Calculated properties

We ran PET-MAD-S 1.6 (machine-learned potential) on Cd2Be6S5Te3 (P3m1) and found that its bulk modulus is 64 GPa. When V3WNi3Si5 (R3m) is calculated with MACE-MPA-0 (machine-learned potential), the bulk modulus is 148 GPa. When TaW4 (I4/m) is calculated with EAM (force field), the bulk modulus is 280 GPa. We ran r²SCAN on Ti3Cr2N4 (C2/m) (pressure: 4 GPa) and found that its bulk modulus is 289 GPa.